We ran PBEsol on C1 N3 Nb2 Ti2 (P2/m, no. 10) (lattice fixed to that of Nb2Mo2CN3) and found that its electrical resistivity at 300 K is 40.4 μΩ cm. We ran PBEsol on W2RuIr (I4/mmm) and found that its electrical resistivity at 300 K is 10.3 μΩ cm. We ran r2SCAN on rock salt HfC (Fm-3m, no. 225) (uniaxial strain ε = +1.5% along [110]) and found that its electrical resistivity at 300 K is 14.1 μΩ cm. When unstrained HfC (rock salt, Fm-3m) is measured, the resistivity is 45 μΩ cm. When Ge3 Si1 Ta2 (Cm, no. 8) is calculated with PBEsol, the electrical resistivity at 300 K is 10.5 μΩ cm. When TaGe1.5Si0.5 (alloy, P6222) is measured, the resistivity is 46 μΩ cm (298 K). When VMo2 (P-3m1) is calculated with r2SCAN, the electrical resistivity at 300 K is 5.3 μΩ cm. When Sc3CuGaAl2Ge2 (Amm2) is calculated with r2SCAN, the electrical resistivity at 300 K is 34.1 μΩ cm. When Ni2 Y1 Zn1 (P6_3/mmc, no. 194) is calculated with r2SCAN, the electrical resistivity at 300 K is 18.0 μΩ cm. When Ge3C (P3m1) (-0.8% biaxial strain in the (10-10) plane) is calculated with r2SCAN, the electrical resistivity at 300 K is 58.0 μΩ cm. We ran PBEsol on Ru3Ni2Al5 (P4/mmm) and found that its electrical resistivity at 300 K is 13.4 μΩ cm. When Hf1 Ru1 Zr1 (I4mm, no. 107) is calculated with PBEsol, the electrical resistivity at 300 K is 24.3 μΩ cm. When LaAg4In (Cmmm) is calculated with PBEsol, the electrical resistivity at 300 K is 21.4 μΩ cm. We ran PBEsol on N2 Nb1 V1 (Imm2, no. 44) ([001] axis strained by +2.4%, remaining dimensions unchanged) (remark: doubtful) and found that its electrical resistivity at 300 K is 31.2 μΩ cm.